First-principles data

According to r2SCAN+rVV10, LaP (lanthanum phosphide) (P6$_{3}$/mmc, no. 194) has a heat of formation of -1.71 eV per atom. Experiment gives LaP (NaCl type, Fm-3m) a formation enthalpy of -72.2 kcal/mol.